When NaInSe2 (sodium indium selenide) (space group R-3m, rhombohedral) is calculated with GW (G₀W₀@PBE), the calculated bandgap energy is 1.88 eV.

When Ni6PtGe4 (nickel platinum germanide) (space group P3m1, trigonal) ([11-20]–[0001] shear strain: +4.5%) is calculated with r2SCAN, the calculated bandgap energy is 0.00 eV.

We ran HISS on Au4AgSn (space group Cmmm) and found that its calculated bandgap energy is 0.00 eV.

We ran HSE06 on K2GeBr6 (space group I4/m, tetragonal) and found that its calculated bandgap energy is 2.05 eV.

We ran evGW0@PBEsol on monoclinic aluminum niobate (space group C2/m, monoclinic) (+1.5% [010] uniaxial strain, lateral dimensions fixed) and found that its calculated bandgap energy is 6.12 eV.

We ran r2SCAN on Cd4Sn3S3Se4 (space group R3m, rhombohedral) (keeping the Sn3Ge4S3Se4 lattice) and found that its calculated bandgap energy is 0.00 eV.

When Mg2Sc2Pd3Pt9 intermetallic (space group Cm, monoclinic) (Cm ordering, 42% unlike pairs) is calculated with r2SCAN+SOC, the calculated bandgap energy is 0.00 eV.

We ran LDA on Sc7Ni2Te2 (space group Imm2) (-3% uniaxial strain along [100]) and found that its calculated bandgap energy is 0.00 eV.

When BaTiS4 (barium titanium sulfide) (space group C2/c, monoclinic) is calculated with HSE06, the calculated bandgap energy is 2.27 eV.

We ran r2SCAN on YAgSn intermetallic (space group P6_3mc, hexagonal) (+2.4% (0001) biaxial strain) and found that its calculated bandgap energy is 0.00 eV.

When Cd3SbBr3 (space group Pm-3m, cubic) (-3.6% (111) biaxial strain) is calculated with PBEsol, the calculated bandgap energy is 0.00 eV.

When cubic calcium titanate (space group Pm-3m, cubic) is calculated with PBEsol, the calculated bandgap energy is 1.86 eV. When CaTiO3 (Pnma) is measured, the band gap is 3.4 eV (n-type).